Task: estimate the r²SCAN+rVV10 result for perovskite SrZrO3 with 1 Mg for Sr in 8 formula units (stress-free, space group Pm, pseudocubic axes a ≤ b ≤ c) (remark: this method missed its lab check; the cell is polar, so this may be a frozen ferroelectric's response).
Answer: frequency of the a-polarised soft phonon 220 1/cm, soft phonon frequency for polarization along b 186 1/cm, frequency of the c-polarised soft phonon 227 1/cm, fractional soft-mode contribution to ε_ion along a 0.24, relative weight of the soft mode in the phonon part of the permittivity (E ∥ b) 0.11 and fraction of the c-axis ionic permittivity due to the soft mode 0.09